r²SCAN predicts that a Ga atom (bonded to 4 O; 3.83 Å from the defect) at an O vacancy holding one H (charge -1; as H on metal; the missing O was bonded to 2 Ga and 2 Zn; nearest metals Zn at 1.3 Å, Zn at 1.6 Å, Ga at 2.3 Å, In at 2.8 Å and Ga at 3.2 Å) in a-InGaZnO4 (cooling rate 3 K/ps) (remark: not checked against measurements; a learned potential made the glass; it may ionize in a larger cell; metals trap two of the electrons, and in HSE06 such forms are almost never as stable as charge +1; without the cell's charged background, about 0.2 eV higher per unit of positive charge; with the core hole its sign may differ) has an initial-state Ga 1s binding-energy shift (relative to its element's mean in the defect-free film) of -0.22 eV and an initial-state Ga 1s binding-energy shift (relative to the same atom without the defect) of -0.10 eV.